Calculations on In3Al2P5 (I-4m2) (-2% biaxial strain in the (001) plane) with PET-OMat-S (machine-learned potential) yield a strain energy of 6.239 meV atom⁻¹ and an average in-plane stress (tensile positive) of -2.108 GPa.
With DFT (LDA), we obtain for orthorhombic Ba₂YGaTe₅ (Cmc2₁, no. 36) (under uniaxial strain of -1.2% in the [001] direction) a strain energy of 0.385 meV atom⁻¹ and a σ (uniaxial, tension positive) of -0.306 GPa.
With DFT-PBE, we obtain for monoclinic In₈P₆AsSb (Cm, no. 8) (+1.12% [001]/[010] shear strain) a strain energy of 0.333 meV atom⁻¹ and a shear stress σs of 0.342 GPa.
With MACE-MPA-0 (machine-learned potential), we obtain for Mn4Te3Se (R-3m) (+0.75% uniaxial strain along [0001]) a strain energy of 0.238 meV atom⁻¹ and a σ (uniaxial, tension positive) of 0.437 GPa.
With PET-OMat-S (machine-learned potential), we obtain for cubic Li₂AgBi (F4̄3m, no. 216) (under uniaxial strain of +1.5% in the [001] direction) a strain energy of 0.031 meV atom⁻¹ and a σ (uniaxial, tension positive) of 0.022 GPa.
Calculations on tridymite-type AlPO₄ (P6₃mc, no. 186) ((0001) biaxial strain, ε = -1.2%) with DFT-PBE yield a strain energy of 3.684 meV atom⁻¹ and an average in-plane stress (tensile positive) of -2.556 GPa.
Calculations on tetragonal Nb₆PtPd (P4/mmm, no. 123) ((110) biaxial strain, ε = -0.5%) with PET-OMAD-S (machine-learned potential) yield a strain energy of 0.635 meV atom⁻¹ and an average in-plane stress (tensile positive) of -1.183 GPa.
Calculations on A15 Mo₃Pt (Pm3̄n, no. 223) (under uniaxial strain of -1.6% in the [111] direction) with EAM (force field) yield a strain energy of 3.059 meV atom⁻¹ and a σ (uniaxial, tension positive) of -3.771 GPa.